{"formula": "Sc5Si2Bi", "sg": "Fmmm", "case": "V_Bi[0] defect, calculated in a cell of 32 atoms", "xc": "r²SCAN+D3(BJ)", "DOS within ~0.4 eV of EF [states/eV per atom]": 1.127}
{"formula": "La6AlTe2", "sg": "P-62m", "case": "(10-10)-oriented surface, 14.9 Å thick layer", "xc": "r²SCAN+D3(BJ)-ATM", "DOS within ~0.2 eV of EF [states/eV per atom]": 1.224}
{"formula": "PdAu2Zn2", "sg": "R-3m", "case": "Au_Zn[0] defect, calculated in a cell of 35 atoms", "xc": "DFT (r2SCAN)", "DOS within ~0.4 eV of EF [states/eV per atom]": 0.232}
{"formula": "Pt6Cu8SnPb", "sg": "P-1", "xc": "vdW-DF-cx", "DOS within ~0.4 eV of EF [states/eV per atom]": 0.344}
{"formula": "Zr6CN", "sg": "P-31c", "case": "B_N defect, sublattice concentration 1/4", "xc": "DFT-PBEsol", "substitutional energy [eV]": 3.62}
{"formula": "PdAgTl2Cl6", "sg": "I4/m", "xc": "DFT (r2SCAN)", "cell length a [Å]": 7.055, "unit cell dimension c [Å]": 10.05}
{"formula": "MoGeSi", "sg": "P4/nmm", "xc": "DFT (r2SCAN)", "theoretical VBM–CBM gap [eV]": 0.00}
{"formula": "Mg2Ag3In", "sg": "Cmmm", "xc": "DFT (r2SCAN)", "cell volume per atom [A^3/atom]": 18.5}
{"formula": "PtCu2Zn3", "sg": "P-3m1", "case": "Mg_Zn defect (next to 7 Cu, 1 Pt and 6 Zn), sublattice concentration 1/18", "xc": "PET-OMat-S (machine-learned potential)", "substitutional energy [eV]": -0.20}
{"formula": "CdSn4Te5", "sg": "I4/m", "case": "(100) surface, 19.7 Å film", "xc": "PET-OMAD-S (machine-learned potential)", "surface energy [J m⁻²]": 0.29}
{"formula": "L12 Ni3Fe", "sg": "Pm-3m", "case": "In substituting for Ni, 1 in 24", "xc": "DFT-PBEsol", "DOS within ~0.4 eV of EF [states/eV per atom]": 0.929, "spin polarization near the Fermi level [%]": -61.63, "largest single-site spin moment (m_max) [μB]": 2.881}
{"formula": "NaSr2O6At", "sg": "Fm-3m", "xc": "DFT-PBEsol", "crystallographic density Dx [g cm⁻³]": 5.897, "mean NN distance [Å]": 2.182, "cell length a [Å]": 8.281, "mean nearest-neighbour (NN) distance of strontium for a coordination number of 12 [Å]": 2.930}
{"formula": "CaGe3S4", "sg": "Pm", "case": "Al_Ge defect (site 1 of 3), 16.7% Al doping", "xc": "hybrid DFT (HSE06)", "theoretical energy gap between occupied and unoccupied states [eV]": 0.000}
{"formula": "Ba2SrCa", "sg": "F-43m", "case": "Cd substituting for Ca, 1 in 8", "xc": "DFT-PBEsol", "DOS within ~0.4 eV of EF [states/eV per atom]": 1.418}
{"formula": "MgHfRh4Zn2", "sg": "P4/mmm", "case": "Hf_Rh[0] defect, vs. pure elements, 32 atoms/cell", "xc": "vdW-DF3-opt1", "energy of formation [eV]": 1.54}
{"formula": "LiBa2RuO6", "sg": "Fm-3m", "case": "Ca_Ba defect, sublattice concentration 1/8", "xc": "hybrid DFT (HSE06)", "DOS within ~0.4 eV of EF [states/eV per atom]": 0.047, "spin polarization near the Fermi level [%]": 89.32, "total spin magnetic moment of the cell [μB]": 4, "largest single-site spin moment (m_max) [μB]": 0.585}
{"formula": "YMoN3", "sg": "Ama2", "case": "(100) surface, 11.2 Å film", "xc": "PET-OMat-S (machine-learned potential)", "surface energy [J m⁻²]": 1.15}
{"formula": "CuHg2AlS4", "sg": "I-4", "xc": "HSEsol", "mh* (harmonic average over directions) [m_e]": 0.387}
{"formula": "Ba2SrCaO4", "sg": "P4/mmm", "xc": "hybrid DFT (HSE06)", "theoretical VBM–CBM gap [eV]": 3.55}
{"formula": "Sc4AuGa3", "sg": "Pmm2", "xc": "DFT-PBEsol", "DOS within ~0.4 eV of EF [states/eV per atom]": 0.816}
{"formula": "BaPdCuGa2", "sg": "P4/nmm", "case": "(1 1 0)-oriented surface, 4.4 Å thick layer", "xc": "DFT (r2SCAN)", "surface energy [J m⁻²]": 0.76}
{"formula": "KV5S8", "sg": "C2/m", "case": "v_S[0] defect (site 1 of 4), vs. pure elements, 28 atoms/cell", "xc": "DFT-PBEsol", "energy of formation [eV]": 2.84}
{"formula": "WNbS4", "sg": "P-6m2", "xc": "DFT-PBEsol", "DOS within ~0.4 eV of EF [states/eV per atom]": 0.372}
{"formula": "MgCd6ZnSe8", "sg": "P-42m", "case": "Sb_Se defect (next to 3 Cd and 1 Mg), sublattice concentration 1/16", "xc": "DFT-PBEsol", "remark": "doubtful", "total spin magnetic moment of the cell [μB]": 0.333, "largest single-site spin moment (m_max) [μB]": 0.097}